First-principles data

compound; case; theory; remark; result
phosphosilicate glass (PSG) with P:Si = 1:8 (Si32P4O74 model); reaction P-O + H2 → P-H + H-O of one molecule with one P-O bond, at one 1.58 Å bond picked for a low transition state, with the attacked P bonded to 4 O, and the leaving O to 1 P and 1 Si at an angle of 143° to the bond; r2SCAN+rVV10; "the glass is a bond-switching model; the highest of 2 saddles; the H passes by way of another atom; a higher saddle may lie on the way"; ΔZPE‡ relative to the separated gas molecule and glass host 0.11 eV
non-crystalline SiO2; reaction Si-O + NH3 → Si-NH2 + H-O of one molecule with one Si-O bond, at one 1.63 Å bond picked as typical, with the attacked Si bonded to 4 O, and the leaving O to 2 Si at an angle of 126° to the bond; r2SCAN+rVV10; a learned potential made the glass; "ΔZPE‡ relative to the separated gas molecule and glass host 0.08 eV; reaction-energy zero-point correction ΔZPE (free gas and pristine glass as reference) 0.09 eV"
amorphous SiBCN with 8 at.% H (Si28B24N54C8H10 model); reaction B-N + H2 → B-H + H-N of one molecule with one B-N bond, at one 1.46 Å bond picked for a low transition state, with the attacked B bonded to 1 N and 2 C, and the leaving N to 1 B and 2 Si at angles of 98° and 130° to the bond; r2SCAN+rVV10; "the glass is a bond-switching model; this glass's gap and easiest reactions may be those of defects; the attacked bond doesn't fully break"; "ΔZPE‡ relative to the separated gas molecule and glass host 0.16 eV; reaction-energy zero-point correction ΔZPE (free gas and pristine glass as reference) 0.32 eV"
NH2/NH-terminated β-Si3N4(0001) (6.0 NH2/nm², 6.0 NH/nm²); "etch step (*N)2SnF2 + HCl(g) → (*N)SnClF2 + *NH (HCl breaking the Sn-N back bond; once the site has reacted with 1 HF; Sn in place of the reacting Si atom; the site also has a dative bond to *NH2), 1.50 nm² cell"; r2SCAN+rVV10; -; "zero-point energy correction to the TS energy with respect to the isolated reactants 0.03 eV; ZPE correction to the reaction energy (separated reactants → product) 0.12 eV"
clean Si(001)-2×1; "reaction PH3(g) → PH2* + H* (dissociative adsorption; PH2 goes to the Si atom and H to the As atom) at the two atoms of one dimer (bare Si and bare As), 2.36 nm² cell"; r2SCAN+rVV10; -; "ZPE correction to the transition state energy, referenced to the separated reactants -0.01 eV; zero-point energy correction to the reaction energy from the separated reactants to the product 0.05 eV"
non-crystalline ZrO2; reaction Zr-O + NH3 → Zr-NH2 + H-O of one molecule with one Zr-O bond, at one 2.18 Å bond picked for a low product, with the attacked Zr bonded to 6 O, and the leaving O to 4 Zr at angles of 100°, 103° and 106° to the bond; r2SCAN+rVV10; "a learned potential made the glass; other bonds change too; the attacked bond doesn't fully break"; "ΔZPE‡ relative to the separated gas molecule and glass host -0.01 eV; reaction-energy zero-point correction ΔZPE (free gas and pristine glass as reference) 0.10 eV"
otherwise H-covered 4H-SiC(000-1) with bilayer steps; reaction PH3(g) → PH2* + H* (dissociative adsorption) at two neighbouring atoms of a step's edge (bare Si and bare Si), 2.62 nm² cell; r2SCAN+rVV10; "a structure isn't fully relaxed; its electronic state is in doubt"; "ZPE correction to the transition state energy, referenced to the separated reactants 0.05 eV; zero-point energy correction to the adsorption energy before reaction 0.10 eV; zero-point energy correction to the reaction energy from the separated reactants to the product 0.10 eV"
amorphous TiO2; reaction Ti-O + HF → Ti-F + H-O of one molecule with one Ti-O bond, at one 1.88 Å bond picked for a low transition state, with the attacked Ti bonded to 6 O, and the leaving O to 3 Ti at angles of 94° and 131° to the bond; r2SCAN+rVV10; "a learned potential made the glass; the attacked bond doesn't fully break; a higher saddle may lie on the way"; ΔZPE‡ relative to the separated gas molecule and glass host 0.01 eV
Ge(111):H (1 H per top Ge); etch step (*Ge)3Ge(OH) + HF(g) → (*Ge)2GeF(OH) + *GeH (HF breaking the Ge-Ge back bond), 1.25 nm² cell; r2SCAN+rVV10; a structure isn't fully relaxed; "zero-point energy correction to the TS energy with respect to the isolated reactants -0.08 eV; ZPE correction to the reactant adsorption energy 0.08 eV; ZPE correction to the reaction energy (separated reactants → product) 0.00 eV"
BPSG (Si28B6P4O75 model, Si:B:P = 14:3:2); reaction Si-O + HF → Si-F + H-O of one molecule with one Si-O bond, at one 1.63 Å bond picked for a low transition state, with the attacked Si bonded to 4 O, and the leaving O to 2 Si at an angle of 126° to the bond; r2SCAN+rVV10; "the glass is a bond-switching model; the highest of 2 saddles"; ΔZPE‡ relative to the separated gas molecule and glass host -0.01 eV
amorphous HfO2 with 6.7 OH per nm²; reaction O-H* + AlCl3 → O-AlCl2* + HCl (first ligand exchange), 1.19 nm² cell; r2SCAN+rVV10; one patch of a glass that a learned potential made; "ZPE correction to the transition state energy, referenced to the separated reactants -0.03 eV; zero-point correction to ΔE_rxn, from the separated reactants to the separated products -0.11 eV"
hydroxylated α-Al2O3(0001), with 5.1 terminal OH and 5.1 bridging OH per nm²; reaction O-H* + HfCl4 → O-HfCl3* + HCl (first ligand exchange), 1.37 nm² cell; r2SCAN+rVV10; -; "ZPE correction to the TS energy (relative to separated reactants) -0.16 eV; zero-point vibrational energy (ZPVE) correction to the energy of reaction, from separated reactants to separated products -0.17 eV"